According to r2SCAN, Ti₂Fe₃IrSi₂ [I-42d, #122] has a largest atomic moment of 0.96 μB, a magnetisation of 0.00 T and a lead of parallel spins over the best other order of -26.2 meV per magnetic atom.
At the r2SCAN+rVV10 level, Ni₂Au₂Se₅ [P2₁/m, #11] shows a volume of 20.3 Å³ per atom.
At the r2SCAN level, FeNi3 [I4/mmm] shows a formation energy of -0.10 eV per atom.
At the HSE06 level, CsTlCrGeBr₆ [I4/m, #87] shows a calculated least direct gap of 0.91 eV.